First-principles data

With r²SCAN, we obtain for one impact of a neutral 25 eV He atom on clean monoclinic HfO₂(1̄11) surface (perpendicular impact, aimed 0.80 Å laterally from an O atom 1.2 Å beneath the top and 1.59 Å from a Hf atom 1.2 Å beneath the top, 0 K slab, at the instant of greatest force on the projectile) (remark: not checked against measurements; one trajectory, not a mean) a potential energy relative to the slab at rest and the projectile at infinity of 16.11 eV.

With r²SCAN, we obtain for one impact of a neutral 50 eV Ar atom on rearranged form of amorphous Si3N4 with F and NH (incident at 75° from the normal, on a line that passes 1.95 Å from F 0.4 Å below the top and 1.99 Å from H 0.7 Å above the top, slab at 0 K, at the moment of the greatest force on the projectile) (remark: not checked against measurements; one trajectory, not a mean; a learned potential made the glass) a potential energy relative to the slab at rest and the projectile at infinity of 7.21 eV.